DFT results

1. triclinic C14H17ClN2OS2 (P-1, triclinic): r2SCAN+rVV10 average Bader volume of C 8.9 Å³, average Bader volume of H 6.2 Å³, average Bader volume of O 17.6 Å³, average Bader volume of N 11.9 Å³, average Bader volume of S 27.6 Å³, average Bader volume of Cl 29.3 Å³
2. monoclinic Ca6MgAg5 (P2/m, monoclinic): r²SCAN average Bader volume of Ca 15.6 Å³, average Bader volume of Mg 28.3 Å³, average Bader volume of Ag 37.8 Å³
3. hexagonal Sc4InGeC2 (P-6m2, hexagonal): r²SCAN average Bader volume of Sc 10.8 Å³, average Bader volume of In 33.6 Å³, average Bader volume of Ge 28.5 Å³, average Bader volume of C 17.7 Å³
4. triclinic CuIBr5 (P-1, triclinic): r2SCAN+rVV10 average Bader volume of Cu 12.4 Å³, average Bader volume of I 29.2 Å³, average Bader volume of Br 35.3 Å³
5. tetragonal Pd5TlSe (P4/mmm, tetragonal): r²SCAN average Bader volume of Pd 16.8 Å³, average Bader volume of Tl 17.5 Å³, average Bader volume of Se 16.3 Å³
6. Ba2Sn2Bi (Cmmm): r2SCAN+rVV10 average Bader volume of Ba 29.8 Å³, average Bader volume of Sn 36.8 Å³, average Bader volume of Bi 47.8 Å³
7. Au3Sn3Sb (P21/m): r²SCAN average Bader volume of Au 25.7 Å³, average Bader volume of Sn 23.1 Å³, average Bader volume of Sb 31.2 Å³
8. monoclinic Zn2In3Ga7 (P2/m, monoclinic): r²SCAN average Bader volume of Zn 16.6 Å³, average Bader volume of In 23.7 Å³, average Bader volume of Ga 19.9 Å³
9. C4H4Li2O6 (Cc): r2SCAN+rVV10 average Bader volume of Li 3.2 Å³, average Bader volume of H 3.9 Å³, average Bader volume of C 5.4 Å³, average Bader volume of O 16.6 Å³
10. orthorhombic RhInGa (Pnma, orthorhombic): r²SCAN average Bader volume of Rh 19.3 Å³, average Bader volume of In 17.3 Å³, average Bader volume of Ga 14.0 Å³
11. Ca2CuAu6 (P-3m1): r²SCAN average Bader volume of Ca 13.3 Å³, average Bader volume of Cu 13.2 Å³, average Bader volume of Au 23.1 Å³
12. trigonal RbK3(SeO4)2 (P-3m1, trigonal): r²SCAN average Bader volume of Rb 25.1 Å³, average Bader volume of K 21.6 Å³, average Bader volume of Se 8.4 Å³, average Bader volume of O 19.0 Å³
13. Tl2FeSnF6 (Pmmn): r2SCAN+U average Bader volume of Tl 30.5 Å³, average Bader volume of Fe 9.5 Å³, average Bader volume of Sn 22.5 Å³, average Bader volume of F 14.6 Å³
14. orthorhombic mercury sulfide (Fddd, orthorhombic): r2SCAN+rVV10 average Bader volume of Hg 29.6 Å³, average Bader volume of S 28.4 Å³
15. monoclinic Rb8I4Br3 (C2/m, monoclinic): r2SCAN+rVV10 average Bader volume of Rb 33.2 Å³, average Bader volume of I 63.2 Å³, average Bader volume of Br 53.2 Å³
16. trigonal titanium dibromide (P-3m1, trigonal): r2SCAN+U+rVV10 average Bader volume of Ti 12.6 Å³, average Bader volume of Br 34.5 Å³